formula	symmetry	case	method	remark	result
I in place of one Sc atom 2.6 Å below the Sc-terminated ScSi(010) surface	-	axes c < a < b	RPBE on rescaled rev-vdW-DF2 geometries	the same calculation in rev-vdW-DF2 missed its lab check on pure metals; reference state: run without spin, though it may be magnetic; reference state: metastable, as a structure with a displaced host atom lies lower	segregation energy (from the like site 4.8 Å deep, negative if this site is favored) -0.02 eV
TiN(100) with one N at 2.1 Å depth replaced by Ti	-	Ti relaxes off the site	RPBE on rescaled rev-vdW-DF2 geometries	the same calculation in rev-vdW-DF2 missed its lab check on pure metals; metastable, as a structure with a displaced host atom lies over 1 eV lower; reference state: run without spin, though it may be magnetic	segregation energy (from the like site 4.3 Å deep, negative if this site is favored) 0.40 eV
Ag (elemental silver)	Fm-3m	interstitial N atom at a coherent twin interface on the (111) plane	RPBE on rescaled r2SCAN geometries (VASP)	not checked against measurements	segregation energy (on the lowest site in the fault, negative if bound) -0.082 eV
CdSe (cadmium selenide)	P63mc	Sc_Cd at the (0001) I2 stacking fault, charge +1	PBEsol on rescaled r2SCAN geometries (VASP)	not checked against measurements; uncertain by about 0.01 eV from the potential step across the fault	segregation energy (on the site nearest the fault plane, negative if bound, from the side of the polar fault on which the guest's energy is lower) 0.060 eV; segregation energy (on the lowest site near the fault, negative if bound, from the side of the polar fault on which the guest's energy is lower) 0.026 eV